Computed values

A slab model of the (110) surface of Mn2Fe3Co2 (about 11 Å thick, orientation given in the ordered crystal's axes, with platinum in place of the outermost cobalt) was studied in DFT (PBEsol) (remark: doubtful), where its mean nearest-neighbour (NN) spacing equals 2.366 Å, its vertical distance between the top and bottom atoms equals 11.18 Å and its substituent–host nearest-neighbor distance in the film equals 2.485 Å.
A (110) film of IrPtGe4 (about 8 Å thick, with Pd for the outermost Ir) was studied in DFT (PBEsol), where its mean nearest-neighbour (NN) spacing equals 2.546 Å, its vertical distance between the top and bottom atoms equals 6.432 Å and its substituent–host nearest-neighbor distance in the film equals 2.510 Å.
Within r²SCAN+rVV10, a sheet of Cu2CrS4 in P-42m (2 layers) is found to have a mean nearest-neighbour (NN) spacing of 2.159 Å, a vertical distance between the top and bottom atoms of 7.700 Å and an avg. interlayer spacing of 5.139 Å.
A (11-20) slab of In4P2AsSb in #156 (d_slab = 8.6 Å) was studied in r2SCAN meta-GGA, where its mean nearest-neighbour (NN) spacing equals 2.586 Å, its film thickness measured between the outermost atomic centers equals 7.682 Å and its minimum interatomic distance equals 2.492 Å.
Within r2SCAN meta-GGA, a (10-11) slab of PtCu6 in #166 (d_slab = 3.5 Å) is found to have a mean nearest-neighbour (NN) spacing of 2.317 Å, a film thickness measured between the outermost atomic centers of 2.282 Å and a minimum interatomic distance of 2.282 Å.
Within r2SCAN meta-GGA, the (010) surface of Sr4Ca3Zn2 in C2/m (6.3 Å film) is found to have a mean nearest-neighbour (NN) spacing of 3.237 Å, a film thickness measured between the outermost atomic centers of 4.880 Å and a minimum interatomic distance of 3.071 Å.
Within DFT (PBEsol), the (010) surface of CoCrP2 in P21/m (10.7 Å film) is found to have a mean nearest-neighbour (NN) spacing of 2.207 Å, a film thickness measured between the outermost atomic centers of 9.329 Å and a minimum interatomic distance of 2.086 Å.
A (110) slab of Au3Sn2Sb2 in #12 (d_slab = 8.1 Å) was studied in DFT (PBEsol), where its mean nearest-neighbour (NN) spacing equals 2.725 Å, its film thickness measured between the outermost atomic centers equals 6.315 Å and its minimum interatomic distance equals 2.667 Å.
The (100) surface of SrZnBiSb in I4/mmm (11.2 Å film) was studied in r2SCAN meta-GGA, where its mean nearest-neighbour (NN) spacing equals 2.986 Å, its film thickness measured between the outermost atomic centers equals 9.691 Å and its minimum interatomic distance equals 2.616 Å.
A (11-20) slab of ZnSiO3 in #160 (d_slab = 7.8 Å) was studied in r2SCAN meta-GGA, where its mean nearest-neighbour (NN) spacing equals 1.740 Å, its film thickness measured between the outermost atomic centers equals 7.534 Å and its minimum interatomic distance equals 1.595 Å.
Within r2SCAN meta-GGA, a (001) slab of TaNiB in #63 (d_slab = 6.1 Å) is found to have a mean nearest-neighbour (NN) spacing of 2.108 Å, a film thickness measured between the outermost atomic centers of 4.540 Å and a minimum interatomic distance of 1.778 Å.
A (11-20) slab of Ni2AuInSb in #156 (d_slab = 6.3 Å) was studied in r2SCAN meta-GGA, where its mean nearest-neighbour (NN) spacing equals 2.572 Å, its film thickness measured between the outermost atomic centers equals 4.525 Å and its minimum interatomic distance equals 2.434 Å.
A (010) slab of La2PdGe2 in #12 (d_slab = 4.4 Å) was studied in r2SCAN meta-GGA, where its mean nearest-neighbour (NN) spacing equals 2.638 Å, its film thickness measured between the outermost atomic centers equals 3.147 Å and its minimum interatomic distance equals 2.417 Å.
A (101) slab of Zr5Fe4Rh in #123 (d_slab = 12.4 Å) was studied in DFT (PBEsol), where its mean nearest-neighbour (NN) spacing equals 2.634 Å, its film thickness measured between the outermost atomic centers equals 11.59 Å and its minimum interatomic distance equals 2.524 Å.
Within r2SCAN meta-GGA, a (010) slab of Sr2PdO3 in #71 (d_slab = 8.0 Å) is found to have a mean nearest-neighbour (NN) spacing of 2.169 Å, a film thickness measured between the outermost atomic centers of 6.329 Å and a minimum interatomic distance of 1.974 Å.
Within DFT (PBEsol), a (100) slab of ErIr2Si2 in #139 (d_slab = 4.0 Å) is found to have a mean nearest-neighbour (NN) spacing of 2.435 Å, a film thickness measured between the outermost atomic centers of 2.364 Å and a minimum interatomic distance of 2.315 Å.